{"compound": "amorphous InGaZnO4 of low density (4.75 g/cm³)", "system": "O atom (bonded to 1 In, 1 Ga and 1 Zn at 1.84 to 2.09 Å) (the lower in coupling of 2 such), defect-free, quenched sample 2", "method": "r2SCAN with semicore states", "remark": "such values missed their lab check; a learned potential made the glass", "C_Q(¹⁷O) [MHz]": -3.42}